Calculated properties

compound & space group & case & method & remark & result \\
\hline
an O vacancy near the interface of amorphous SiO2 on monolayer MoS2 & - & 7.5 Å into the amorphous SiO2 from interface 1, at a site bonded to 2 Si & HSE06+D3(BJ) & one site in one model; a metastable level; includes a wider rearrangement of the stack; not converged with the cell's size; this method missed its lab check & Fermi level at the +2/+1 charge-state crossover, relative to the monolayer MoS₂ VBM 1.30 eV; adiabatic (+2/+1) trap level below the monolayer MoS₂ conduction band 0.82 eV; +2/+1 trap level above the valence band edge of amorphous SiO₂ 4.03 eV; (+2/+1) charge transition level below the CBM of amorphous SiO₂ 3.44 eV \\
hafnon (hafnium(IV) silicate) & - & boron at the silicon position next to an interstitial hydrogen atom (B_{Si}–Hᵢ), charge +1, spin 1/2, about C1 symmetry, nucleus: Hf with 8 O at 2.05 to 2.33 Å, 2.33 Å from the atom with the most spin & r²SCAN on HSE06 geometries & the isotropic part lacks core polarization & A_iso(¹⁷⁷Hf) -9.80 MHz; ¹⁷⁷Hf anisotropic hyperfine parameter b (A∥ = a + 2b) -0.65 MHz \\
aqueous cleavage of the Sn-O bond of Sn(OH)3-OIn(OH)2(H2O) (a cluster model of an oxide of In, Ga, Zn or Sn, such as IGZO or ITO) by water & - & 3 extra explicit H2O, pure water, hydrolysis reaction & ωB97M-V/SMD//B3LYP-D4 & this method missed its lab check; includes the metal's uptake of water; the metal may hold too few waters; forms with a further bridge, which can be much lower, were left out & TS electronic energy relative to free reactants (Sn-O bond breaking) -107.8 kJ mol⁻¹; electronic energy of the exit-channel complex relative to the separated-reactant asymptote -118.3 kJ mol⁻¹ \\
excess nitrogen atom in a-W₃₆Si₁₄N₅₀ & - & in one cell, at the most stable site, with nearby atoms Si 1.77, W 2.09, W 2.29, W 2.32 Å away, without zero-point energy & RPBE on rescaled r²SCAN geometries & not checked against measurements; a learned potential made the glass & energy of solution per solute atom at the most favorable site with respect to gas-phase N₂ -1.22 eV \\
BiSbTe₃ & P2/m, no. 10 & phosphorus at the antimony position (P_{Sb}), ordered alloy, elemental reference states for all atomic chemical potentials & rev-vdW-DF2 with HSE06 band edges & an unsure finite-size correction; not checked against measurements & E_form (E_F at midgap) 0.84 eV; equilibrium charge state for a mid-gap Fermi level 0.00 e \\
pristine hexagonal La₂O₃(0001) & - & F atom (in F4S; bonded to S, and to La of the surface; F-S 1.85 Å, F-surface La 2.73 Å) of reacted SF6 (split into F4S (on La) and 2 × F (on La)), surface concentration Γ = 0.83 nm⁻² & r²SCAN ΔSCF on r²SCAN+rVV10 geometries & its lab check passed, but had no case like this; other products may be lower; a little less sure, as it converged slowly & E_B(F 1s) (adsorbate-free surface E_vac = 0, calibrated to one experimental line) 689.81 eV \\
pristine Pt(111) & - & C atom (in C2H5; bonded to 3 H and C; one of 2 alike) of reacted GaEt3 (split into C2H5Ga (on Pt) and 2 × C2H5 (on Pt)), surface concentration Γ = 0.94 nm⁻² & RPBE ΔSCF on r²SCAN+rVV10 geometries & its lab check passed, but had no case like this; other products may be lower & C 1s binding energy (referenced to the Fermi level, calibrated to one measured line) 283.74 eV \\
β-Si₃N₄(101̄0) with 4.5 NH₂ and 4.5 NH per nm², after adsorbing 0.8 HF per nm² & - & 1.32 nm^2 surface supercell & r²SCAN+rVV10 & - & initial-state mean Bader charge of the surface silicon atoms that go on to bond 1 added F 3.21 e; mean atoms-in-molecules (AIM) Bader charge after the modification for surface Si having 1 added F in its coordination shell 3.25 e; mean interatomic distance, prior to modification, along the Si–N back bonds that stay intact, for surface Si binding 1 added F 1.733 angstrom; mean d(Si–N) of intact back bonds, post-modification, surface Si with 1 added F 1.707 angstrom \\
aqueous conversion of [WF3(OH)(H2O)2] (octahedral, triplet) to [WF3(OH)(H2O)2] (octahedral, singlet) & - & - & ωB97M-V/SMD//B3LYP-D4 with no outer waters & not checked against measurements & standard Gibbs free energy change at 25 °C 54.1 kJ mol⁻¹ \\
association complex formed by ReCl₅ and AlI₃ in the gas phase before they exchange ligands to yield ReCl₄I and AlClI₂ & - & triplet multiplicity & PBE0-D3(BJ)//ωB97X-D3(BJ) & not checked against measurements; strong spin-orbit coupling is left out & enthalpy change from the free reactants at 298 K -63.1 kJ mol⁻¹ \\
gas-phase oxidative addition Cu(hfac) + NH3 → CuH(hfac)(NH2) & - & hfac: hexafluoroacetylacetonate & PBE0-D3(BJ)//ωB97X-D3(BJ) & the same calculation in ωB97M-V missed its lab check on transition metals' reaction enthalpies; a species has a lower, rearranged form; a species is a high-lying triplet, not what would really form & Δ_rH(298 K) 195.3 kJ mol⁻¹ \\
4H-carborundum & - & aluminum at the silicon position next to boron at the silicon position (Al_{Si}–B_{Si}), ground-state structure at each charge state q & HSE06 & the pair may not be bound; its two charges lie on unlike sites or axes; it may have changed its form; not checked against measurements & defect level E(-1/-2) − E_v, (001) biaxial strain of -2% 0.971 eV \\
(0001)-oriented AlN with OH (θ = 0.75) and H₂O (θ = 0.25) preadsorbed on separate top Al atoms, plus HF adsorbed at an areal density of 6.0 × 10¹⁴ cm⁻² & - & removal of one surface atom as AlF3(g), 1.00 nm^2 surface supercell & HSE06//r²SCAN+rVV10 & not checked against measurements; a rebuilt layer, which a real surface needn't reach; an upper bound; the polar slab has an unscreened field; the starting surface has a lower form & energy of removal at the most favourable site found, using surface ligands where any are needed 3.74 eV \\
monoclinic hafnium(IV) oxide & - & aluminum at the hafnium position next to yttrium at the hafnium position (Al_{Hf}–Y_{Hf}), charge -2, atom: Y with 7 O at 2.16 to 2.42 Å, part of the defect & HSE06 ΔSCF on r²SCAN geometries & such values missed their lab check, which had only other elements & Y 3d core-level shift with respect to Y_Hf in the -1 charge state 0.07 eV \\
amorphous In-Ga-O with In:Ga = 1:5 & - & Ga atom (bonded to 5 O at 1.88 to 2.02 Å) (the higher in coupling of 2 such), no defects, quench #8 & r²SCAN with semicore states & such values missed their lab check; a learned potential made the glass & ⁷¹Ga quadrupole coupling constant (C_Q) 17.8 MHz \\
atomic Cl adsorbed on Al/Ni-terminated NiAl(110) precovered with 12.8 H per nm² & - & 0.94 nm² cell & rev-vdW-DF2 & - & d(Cl_ads–Al_surf), shortest 2.38 angstrom \\
β-gallium sesquioxide & C2/m, no. 12 & rhodium at the gallium position (Rh_{Ga}), charge +1, spin 1/2, on the Ga site with 6 O at a mean 2.00 Å, about Cs symmetry, nucleus: O with 2 Ga at 1.88 Å and 1 Rh at 1.93 Å, 1.93 Å from the atom with the most spin & r²SCAN on HSE06 geometries & - & ¹⁷O quadrupolar coupling constant C_Q 4.33 MHz; integrated spin magnetization in the atom's Voronoi volume 0.165 electrons \\
Zn₂SnO₄ (P₄₁₂₂):Cl_O 6.25%, 3.1×10²¹ cm⁻³ & - & periodic array of neutral dopants, site beside 3 Zn and 1 Sn, at the undoped r2SCAN lattice, no spin-orbit coupling & HSE06 on r²SCAN geometries & not checked against measurements & shift on doping of the fourth-lowest level into which the valence band edge splits 0.045 eV; spectral weight of the fourth-lowest level into which the valence band edge splits 29 % \\
titanium disilicide (TiSi₂) & Fddd, no. 70 & unsupported (010) film with a thickness of 1.24 nm, made, a < b < c, 18 atomic layers thick, both surfaces Si-terminated and cut 0.72 Å above the next Ti layer, ordered Cl adlayer of 4.9 atoms/nm² on the top surface, transport along [101̄] at 300 K & r²SCAN & not checked against measurements & ballistic conductance per unit width for a Fermi level shift of -0.2 eV 6.25 G₀/nm; ballistic conductance per unit width for a Fermi level shift of -0.1 eV 5.96 G₀/nm; ballistic conductance per unit width for a Fermi level shift of +0.1 eV 5.21 G₀/nm; ballistic conductance per unit width for a Fermi level shift of +0.2 eV 5.02 G₀/nm \\
ZrN & Fm-3m & Be migration by the vacancy mechanism, on Zr's site, paired with a vacancy of Zr & optB86b-vdW on r²SCAN geometries & not checked against measurements; activation energies built on it missed their lab check & barrier to long-range 3D migration 3.28 eV; highest saddle-point energy for solute jumps, relative to the most stable solute–vacancy pair 0.70 eV \\
bare α-quartz SiO2(0001), closed by siloxane bridges & - & band of the rock of CH3 bonded to N (the 3rd highest in wavenumber of 4 such; one mode per cell) at the reacting site after the step SiMe3(NMe2) → SiMe3* + NMe2*, 1.4 nm² cell & PBEsol & not checked against measurements; the product may have lower forms & IR intensity per cell with the field normal to the surface 0.2 km/mol \\
Al7BN8 & Cm & Er on Al's site, an ordered alloy, on the 4b site with 4 N neighbours at a mean 1.90 Å, with chemical potentials relative to the elements of 0 eV for Er and 0 eV for Al & r²SCAN with HSE06 band edges & not converged with the cell's size; the guest's 4f shell is frozen; not checked against measurements & defect formation energy of the +2 charge state for E_F at the valence band edge -1.08 eV; defect formation energy of the 0 charge state for E_F at the valence band edge 1.08 eV; E_form (E_F at midgap) 1.08 eV \\
polar orthorhombic (Pca21) Hf0.5Zr0.5O2 with Ti on 12.5% of the cation sites & - & (111) film at 0% biaxial strain, one quasi-random Hf14Zr14Ti4O64 cell, uniform polarization reversal with oxygen crossing the cation planes, through Pbcm & LDA & not checked against measurements & switching barrier E_b 118.5 meV per formula unit; energy offset of the reversed-polarization state from the starting state, without dopant migration 0.3 meV per formula unit; c-axis spontaneous polarization, half the polarization change on switching 67.3 μC/cm² \\
substitutional S on the O site near the interface of amorphous HfO₂ on monolayer MoS₂ & - & within a-HfO₂, 5.5 Å beyond interface 2, first shell of 3 Hf & HSE06+D3(BJ) & one site in one model & net spin magnetic moment in charge state +3 1 μ_B; nearest-neighbor distance of the S atom, to O, charge state +3 1.601 angstrom; IAO charge of the S atom, charge state +3 0.55 e; Hirshfeld spin moment of the S atom carrying the most spin, charge state +3 0.59 μ_B \\
solid Cr(C20H30Si) (C20H30Si has SMILES Cc1c(C)c(C)[c-]([Si](C)(C)[c-]2c(C)c(C)c(C)c2C)c1C) & - & molecular crystal, space group P1̄, Z = 4 in the primitive cell & rev-vdW-DF2 & - & density 1.311 g/cm³ \\
Na monomer on Al(100) & - & - & r²SCAN+rVV10 & - & d_min(adatom–Al) at the lowest-energy adsorption site 3.15 angstrom; z_ad − z_top(clean) at the lowest-energy site 2.39 angstrom; abs(μ_spin) on the adatom (Hirshfeld, lowest site) 0.00 μ_B \\
adsorbed AlHBr₂ on the Al-terminated ZrAl₃(110) slab in the D0₂₃ structure & - & - & r²SCAN+rVV10//rev-vdW-DF2 & the same calculation in rev-vdW-DF2 missed its lab check & adsorption energy E_ads (negative = bound) -2.52 eV; formation energy (reference species: Al(s), HBr(g), H₂(g)) -4.19 eV \\
corundum (aluminum(III) oxide) & - & hafnium at the aluminum position next to lanthanum at the aluminum position (Hf_{Al}–La_{Al}), ground-state structure at each charge state q & r²SCAN & not checked against measurements & charge-state transition level (+1/0) referenced to the VBM 5.76 eV; d(E_T − E_V)/dp, +1/0 level 10 meV/GPa; pressure dependence of the (+1/0) level depth below E_C, d(E_C − E_T)/dP 39 meV/GPa \\
Ge-substituted GaSb (F-43m, 1.56% Ge occupancy on the Ga site, 2.7×10²⁰ cm⁻³) & - & regular array of uncharged dopant atoms, r2SCAN+rVV10-optimized cell of the undoped host, spin-orbit effects omitted & TASK on r²SCAN geometries & the same calculation in HSE06 missed its lab check & calculated shift in band-gap energy when the undoped host is given as many electrons, balanced by a uniform positive background charge -0.001 eV \\
amorphous phase of In-Ga-Zn-O with 1:1:2 cation stoichiometry & - & O atom (bonded to 2 In and 1 Zn; 3.62 Å from the defect) at an O vacancy (charge +2; the missing O was bonded to 2 In and 2 Zn; nearest metals Zn at 2.3 Å, In at 2.3 Å, In at 2.3 Å, Zn at 2.8 Å and Zn at 3.2 Å) & LAK on r²SCAN geometries & such values missed their lab check; a learned potential made the glass & NQCC C_Q for ¹⁷O 3.74 MHz \\
interstitial O₂ in a-InGaZnO with In:Ga:Zn = 2:1:2 & - & site-averaged next to voids, Fermi level at E_c, reference state: gaseous O₂ & DD-PBE0 & a learned potential made the glass; not checked against measurements, and a related check on crystals missed; without dispersion & E_form, charge state -2 -0.50 eV \\
amorphous Ga-Zn-O with Ga:Zn = 5:1 & - & mean spectrum of 8 random O atoms, quenched sample no. 4, free of defects, convolved with a 1 eV broadening function, energies calibrated on the observed peak of ZnO & LAK with a full core hole on r²SCAN geometries & not checked against measurements; a learned potential made the glass & O K-edge peak absorption cross section (single peak) 1.06 Mb \\